Calculated properties

ordered Ta0.5Nb0.5VO3 [No. 146]; HSE; calculated band gap: 1.33 eV